formula	symmetry	case	functional	remark	result
a (110) superlattice of rutile TiO2 and ZrO2	-	1 and 1 cation planes in turn, stress-free, space group Pc	GGA-PBEsol	not checked against measurements	lowest zone-center optical phonon (24-atom cell, no LO-TO splitting) 51 cm-1; highest zone-center optical phonon (24-atom cell, no LO-TO splitting) 800 cm-1
the gas-phase reaction Ag(Me-amd) → Ag + Me-amd	-	Me-amd: N,N'-dimethylacetamidinato	a collision-limit estimate on CCSD(T)//PBE0-D3(BJ)	not checked against measurements; the program warned about an electronic state	log10 of an upper bound on the high-pressure rate constant in s⁻¹ (200 °C) -7.2; log10 of an upper bound on the high-pressure rate constant in s⁻¹ (300 °C) -3.1; log10 of an upper bound on the high-pressure rate constant in s⁻¹ (400 °C) -0.2
HN(CH<sub>3</sub>)<sub>2</sub>(a) → N(CH<sub>3</sub>)<sub>2</sub>(a) + H(a) on the Al-terminated (001) face of θ-CuAl<sub>2</sub>	-	-	RPBE//rev-vdW-DF2	not checked against measurements	reaction energy (each species adsorbed separately) 0.22 eV
monoclinic HfO<sub>2</sub>	P2<sub>1</sub>/c	Os substituting for Hf, total spin moment of 0 μB in the -2 charge state and 1 μB in the -3 charge state	HSE	a lower electronic state was found; one charge is never the lowest (negative U); from an extrapolated curve; such values missed their lab check	relaxation energy (charge -3, from the geometry of charge -2) 3.18 eV
the gas-phase dissociative ionization e⁻ + TiCl3(OAc) → TiCl3⁺ + OAc + 2 e⁻	-	-	r2SCAN-D4//ωB97X-D3(BJ)	not checked against measurements	thermochemical threshold energy at 0 K 12.72 eV
an isolated pair of neutral Ga and Rb atoms	-	lowest electronic state found, relative to the separate atoms	scalar-relativistic CCSD(T)	not checked against measurements	interaction energy (0.9 Å apart) 208.6 eV; interaction energy (1 Å apart) 135.4 eV; interaction energy (1.1 Å apart) 90.56 eV; interaction energy (1.2 Å apart) 61.64 eV; interaction energy (1.3 Å apart) 42.41 eV; interaction energy (1.4 Å apart) 29.46 eV
amorphous InGaZnO4 (cooled at 3 K/ps)	-	O atom (bonded to 1 Ga and 2 Zn; 3.45 Å from the defect) at an O vacancy holding two H (charge +2; as one H on metal and a hydroxyl; the missing O was bonded to 1 In, 1 Ga and 1 Zn; nearest metals In at 2.0 Å, Ga at 2.0 Å, Zn at 2.5 Å, Zn at 2.9 Å and Ga at 2.9 Å)	r²SCAN	not checked against measurements; a learned potential made the glass; without the cell's charged background, about 0.2 eV higher per unit of positive charge; with the core hole its sign may differ	initial-state O 1s binding-energy shift (relative to its element's mean in the defect-free film) -0.10 eV; initial-state O 1s binding-energy shift (relative to the same atom without the defect) -0.10 eV
hcp Co	-	In substitutional	GGA-PBEsol	the same calculation in RPBE missed its lab check	lowest principal value of the elastic dipole (positive if it expands the crystal) 12.3 eV; middle principal value of the elastic dipole (positive if it expands the crystal) 12.3 eV; highest principal value of the elastic dipole (positive if it expands the crystal) 13.4 eV
baddeleyite (O<sub>2</sub>Zr)	-	Ru substituting for Zr, total spin moment of 1 μB in the -1 charge state and 0 μB in the -2 charge state	HSE	-	mass-weighted displacement ΔQ between the charge states (-1/-2) 1.92 amu^½ Å; largest displacement of an atom between the charge states (-1/-2) 0.15 Å
Rh(111) with adsorbed cyclo-CCH<sub>2</sub>CH<sub>2</sub>CH(O)CHCH<sub>2</sub>CH<sub>2</sub>CH	-	-	rev-vdW-DF2	-	net Bader charge on the adsorbate -0.64 e; work function change on adsorption (one adsorbate per 1.01 nm²) -1.10 eV; highest harmonic wavenumber of the adsorbate 2989 cm-1
cyclo[CH(SiCl)CHCHCHCH] adsorbed on Si-terminated ZrSi2(021) (axes c < a < b)	-	-	rev-vdW-DF2	-	shortest bond from adsorbate Si to surface Si 2.39 Å; shortest bond from adsorbate Si to surface Zr 2.84 Å; shortest bond from adsorbate C to surface Si 1.97 Å; Cl-Si bond length within the adsorbate 2.11 Å; Si-C bond length within the adsorbate 1.94 Å; longest C-C bond length within the adsorbate 1.56 Å
t-Hf<sub>0.5</sub>Zr<sub>0.5</sub>O<sub>2</sub> (100) slab in vacuum (P42/nmc, 8 cation layers)	-	planes indexed in a 3.6 × 3.6 × 5.2 Å lattice, alternating hafnium and zirconium planes, 2 F replacing oxygen at each of 2 site(s) per 37 Å² per face	LDA on r2SCAN+rVV10 geometries	not checked against measurements; it may have no barrier to the lower form; only metastable	surface energy (mean of both faces, relative to the crystal and free HF and H2O at 0 K) -0.36 J/m2; energy relative to the bulk monoclinic (P21/c) phase and free HF and H2O at 0 K -21.2 meV per cation; magnitude of the difference between its faces' vacuum levels 0.00 eV
Ru(0001) with one hcp-bound O atom per four top-layer Ru atoms (2×2 periodicity)	-	C atom (bonded to 3 H and C) of intact adsorbed MeCHO, θ = 0.99 nm⁻²	r2SCAN on r2SCAN+rVV10 geometries	-	Bader charge of C (ground state) -0.03 e
the gas-phase ion-pair formation e⁻ + Ir(acac)(C4H6) → Ir(acac)⁻ + 1,3-C4H6⁺ + e⁻	-	acac: acetylacetonato, ligand: butadiene	PBE0-D3(BJ)//ωB97X-D3(BJ)	not checked against measurements; a ground state's spin is unsure	thermochemical threshold energy at 0 K 12.26 eV
bond scission of adsorbed MoOCl that gives MoCl* and O* on molybdenum (110)	-	-	r2SCAN+rVV10//rev-vdW-DF2	the same calculation in rev-vdW-DF2 missed its lab check	activation barrier from the adsorbed reactant 0.54 eV
the reaction TaBr2* + H* → TaBr* + HBr* on Si-terminated TaSi2(10-12)	-	-	RPBE//rev-vdW-DF2	this method puts whole depositions too far uphill	reaction energy (each species adsorbed separately) 1.12 eV
CH<sub>3</sub>N(CH<sub>3</sub>)CH<sub>2</sub>CN(CH<sub>2</sub>)CH<sub>3</sub> adsorbed on the Si-terminated NiSi<sub>2</sub>(111) surface	-	-	RPBE//rev-vdW-DF2	the same calculation in rev-vdW-DF2 missed its lab check	formation energy (against CH4(g), NH3(g) and H2(g)) 8.39 eV
amorphous In2O3	-	O atom (bonded to 4 In at 2.07 to 2.33 Å), defect-free, quenched sample 1	LAK on r2SCAN geometries	such values missed their lab check; a learned potential made the glass	quadrupole coupling C_Q of ¹⁷O -1.90 MHz
electron-impact cracking of SeCl(SH) gas to SeCl⁺ + SH + 2e⁻	-	-	PBE0-D3(BJ)//ωB97X-D3(BJ)	not checked against measurements	thermochemical threshold energy at 0 K 11.72 eV
polar orthorhombic HfO<sub>2</sub> (space group 29) with a cation-site Ti fraction of 6.25%	-	(001) film, equibiaxial strain +1%, one SQS realization, cell contents Hf<sub>30</sub>Ti<sub>2</sub>O<sub>64</sub>	LDA	not checked against measurements	lattice constant a 5.222 Å; lattice constant b 5.008 Å; lattice constant c 4.951 Å
two-atom system of uncharged Ar and Ti in free space	-	lowest-energy state found, classical scattering from the repulsive branch, Ti incident on Ar at rest, as a function of laboratory energy	scalar-relativistic r2SCAN	not checked against measurements	nuclear stopping cross section (at 220 eV) 377 eV Å²; nuclear stopping cross section (at 659 eV) 641 eV Å²; nuclear stopping cross section (at 2198 eV) 1030 eV Å²; nuclear stopping cross section (at 6595 eV) 1380 eV Å²
an isolated pair of neutral Na and Mo atoms	-	lowest electronic state found	scalar-relativistic r2SCAN	-	highest occupied orbital energy (0.2 Å apart) -3.93 eV; highest occupied orbital energy (0.25 Å apart) -3.09 eV; highest occupied orbital energy (0.3 Å apart) -2.13 eV; highest occupied orbital energy (0.35 Å apart) -2.28 eV; highest occupied orbital energy (0.4 Å apart) -3.62 eV; highest occupied orbital energy (0.45 Å apart) -3.87 eV
clean α-Al<sub>2</sub>O<sub>3</sub>(0001) slab	-	surface Al atom (bonded to 3 O, and to Cl of the adsorbate; 0.4 Å above the adsorbate-free surface's top heavy atom; one of 3 alike) beside intact adsorbed TiCl4, θ = 0.73 nm⁻²	r2SCAN ΔSCF on r2SCAN+rVV10 geometries	its lab check passed, but had no case like this; partly dissociated, with a bond stretched by over 18%	core-level Al 2p3/2 binding-energy shift (relative to the substrate's own line) 0.36 eV; initial-state part of the Al 2p3/2 shift (relative to the substrate's own line) 0.18 eV; final-state (screening) part of the Al 2p3/2 shift (relative to the substrate's own line) 0.18 eV
gas-phase dissociation Ge(OH)(hfac) → Ge(OH) + hfac	-	hfac: hexafluoroacetylacetonato	B2GP-PLYP-D3(BJ)//ωB97X-D3(BJ)	not checked against measurements	bond dissociation energy at 0 K 4.42 eV